Within r2SCAN, Tl2Ni3Fe3Te6 (P1) is found to have a density of 7.50 g/cm³, a cohesive energy of 3.44 eV/atom and a states at Fermi level of 0.281 per eV per atom.
Within r2SCAN, ScTc2 (Fd-3m) is found to have a density of 7.92 g/cm³, a cohesive energy of 5.80 eV/atom and a states at Fermi level of 0.91 per eV per atom.